Simulation summary

r2SCAN+rVV10 predicts that perovskite SrTiO3 with 1 Sc for Ti and 1 Nb for Ti in 8 formula units (lowest arrangement found, stress-free, space group P1) (remark: not checked against measurements; functionals give different space groups) has a mean bond length of Sc of 2.062 Å, a shortest bond of Sc of 2.051 Å, an effective coordination number of Sc of 6, a largest displacement of Sc from its ideal site of 0.02 Å and a largest displacement of O from its ideal site of 0.37 Å.
r2SCAN+rVV10 gives anatase TiO₂:Sc (2 Sc replacing Ti, 1 O vacancy, 16-formula-unit cell) (lowest in energy of the configurations tested, no applied stress, space group Pm) (remark: not checked against measurements) a mean bond length of Sc of 2.077 Å, an effective coordination number of Sc of 5.6, a mean bond length of Ti of 1.933 Å and an effective coordination number of Ti of 5.7.